Simulation summary

Calculations on the (001) intermetallic Ba2SnBi2 surface in Immm (5.1 Å film) with SevenNet-0 (machine-learned potential) yield a surface energy of 0.41 J/m².

With DFT (PBEsol), we obtain for intermetallic IrAg2NiAl4 in Fmm2 a density of states within about 0.4 eV of the Fermi level of 0.280 states/eV per atom.

With r2SCAN meta-GGA, we obtain for the (11-20) Ga3B2P3Sb2 surface in R3m (7.5 Å film) an ionization potential of 5.06 eV.

Calculations on a neutral Sb monovacancy (site 3 of 5) in BiSb5Te9 in P3m1 (45-atom cell) with DFT-LDA yield a calculated widest gap near the Fermi level of 0.244 eV and a calculated gap between filled and empty levels of 0.000 eV.